Simulation summary

| Formula | Case | Method | Remark | Result |
|---|---|---|---|---|
| surface-bound MoO2(NH2)Cl on (001)-oriented, Mo/N-terminated beta-phase Mo2N | - | rev-vdW-DF2 | - | net Bader charge on the adsorbate -1.44 e; work function change on adsorption (one adsorbate per 1.08 nm²) 0.18 eV; highest harmonic wavenumber of the adsorbate 3453 cm-1 |
| Ru(cymene)(tmm) adsorbed on Ru(0001) precovered with 7.5 O per nm² | 1.59 nm² cell, cymene: p-cymene, tmm: trimethylenemethane | rev-vdW-DF2 | - | net Bader charge on the adsorbate 0.46 e; work function change on adsorption -1.97 eV; highest harmonic wavenumber of the adsorbate 3132 cm-1 |
| SiClF2 adsorbed on Ni-terminated δ-Ni2Si(100) (axes b < a < c) | - | rev-vdW-DF2 | - | net Bader charge on the adsorbate -0.13 e; work function change on adsorption (one adsorbate per 1.05 nm²) 0.74 eV; highest harmonic wavenumber of the adsorbate 859 cm-1 |
| Ga(NMe2)3 adsorbed on amorphous InGaZnO4 with 6.9 OH per nm² | molecularly adsorbed at 0.86 per nm² | r²SCAN+rVV10 | one small patch, and a learned potential made the glass; the surface is metastable, as it has a lower form; a bond of the surface opens | net Bader charge on the adsorbate 0.15 e; vacuum level shift on adsorption -0.48 eV |
| SiI2OH adsorbed on tetragonal MoSi2(110) with mixed Mo/Si termination | - | rev-vdW-DF2 | - | net Bader charge on the adsorbate -0.48 e; work function change on adsorption (one adsorbate per 1.25 nm²) 0.00 eV; highest harmonic wavenumber of the adsorbate 3704 cm-1 |
| adsorbed W(CO)6 on bare Rh(111) | molecularly adsorbed at 1.01 per nm² | r²SCAN+rVV10 | at best metastable, as a reacted form is lower in r2SCAN+rVV10 | net Bader charge on the adsorbate -0.08 e; work function change on adsorption -0.51 eV |
| adsorption structure of ZrCl4 on bare, non-hydroxylated m-HfO2(001) | molecularly adsorbed at 0.95 per nm² | r²SCAN+rVV10 | partly dissociated, with a bond stretched by over 18%; the surface is metastable, as it has a lower form; a bond of the surface opens | net Bader charge on the adsorbate -0.15 e; vacuum level shift on adsorption 0.77 eV |
| SiI2CH3(ads) on TiSi2(021) (C49 structure, Si termination, a < c < b) | - | rev-vdW-DF2 | - | net Bader charge on the adsorbate -0.09 e; work function change on adsorption (one adsorbate per 1.36 nm²) -0.21 eV; highest harmonic wavenumber of the adsorbate 3033 cm-1 |
| Sn(NMe2)4 adsorbed on α-cristobalite SiO2(101) with 4.9 Si-CH3 per nm² | molecularly adsorbed at 0.61 per nm² | r²SCAN+rVV10 | at best metastable, as a reacted form is lower in r2SCAN+rVV10 | net Bader charge on the adsorbate 0.02 e; vacuum level shift on adsorption -0.07 eV |
| SiCl2F adsorbed on Si-terminated MnP-type RhSi(011) (axes b < a < c) | - | rev-vdW-DF2 | some starts fell apart, so it may be short-lived | net Bader charge on the adsorbate -0.02 e; work function change on adsorption (one adsorbate per 1.58 nm²) 0.34 eV; highest harmonic wavenumber of the adsorbate 792 cm-1 |
| ring-closed CH(SiCl2)CHCHCHCH adsorbed on the silicon-terminated (111) face of NiSi2 | - | rev-vdW-DF2 | - | net Bader charge on the adsorbate -1.17 e; work function change on adsorption (one adsorbate per 1.15 nm²) -0.06 eV; highest harmonic wavenumber of the adsorbate 3097 cm-1 |
| SiH3 on Ni/Si-terminated NiSi(111) in the presence of preadsorbed silicon (2.6 × 10¹⁴ atoms/cm²) | A = 1.16 nm² | rev-vdW-DF2 | - | net Bader charge on the adsorbate 0.13 e; work function change on adsorption -0.11 eV; highest harmonic wavenumber of the adsorbate 2156 cm-1 |
| HfCl4 adsorbed on GaN(0001), with H on three in four of the top Ga atoms | molecularly adsorbed at 0.95 per nm² | r²SCAN+rVV10 | the slab has an unscreened polarization field; a bond of the surface opens | net Bader charge on the adsorbate 0.00 e; vacuum level shift on adsorption -0.14 eV |
| RuO4 adsorbate on a clean TiN(100) substrate | molecularly adsorbed at 0.86 per nm² | r²SCAN+rVV10 | partly dissociated, with a bond stretched by over 18% | net Bader charge on the adsorbate -2.63 e; work function change on adsorption 1.77 eV |
| SiMeCl3 adsorbed on bare W(110) | coverage 0.88 per nm², intact | r²SCAN+rVV10 | at best metastable, as a reacted form is lower in r2SCAN+rVV10 | net Bader charge on the adsorbate -0.08 e; work function change on adsorption -0.89 eV |
| EtSH adsorbed on a free monolayer of h-BN | coverage 0.74 per nm², intact | r²SCAN+rVV10 | - | net Bader charge on the adsorbate -0.01 e; vacuum level shift on adsorption 0.18 eV |